Compound & Symmetry & Method & Perceptual lightness L* & a* value & Colour coordinate b* & C*ab \\
\hline
Pt6AgZn & P4/mmm & r2SCAN & 87 & 2 & 3 & 4 \\
ScPdAs & P6_3mc, #186 & r2SCAN & 74 & 0.00 & -2 & 2 \\
Ti5Ge3 & P6_3/mcm, #193 & r2SCAN & 78 & 1 & 7 & 7 \\
La2Pd3Sn4Ge & P-4m2, #115 & r2SCAN & 78 & 1 & 3 & 3 \\